* underdense amorphous InGaZnO<sub>4</sub> of density 5.24 g/cm³, Ga atom (bonded to 4 O; 3.50 Å from the defect) at an O vacancy holding one H (charge -1; as H on metal; the missing O was bonded to 2 In and 1 Ga; nearest metals In at 1.6 Å, In at 2.0 Å, In at 2.9 Å, In at 3.5 Å and Ga at 3.5 Å): r2SCAN (remark: not checked against measurements; a learned potential made the glass; metals trap two of the electrons, and in HSE06 such forms are almost never as stable as charge +1; without the cell's charged background, about 0.2 eV higher per unit of positive charge; with the core hole its sign may differ) initial-state Ga 1s core-level shift (CLS) from the mean Ga binding energy in the defect-free film 0.12 eV, initial-state gallium 1s core-electron binding energy minus that of the same atom without the defect -0.23 eV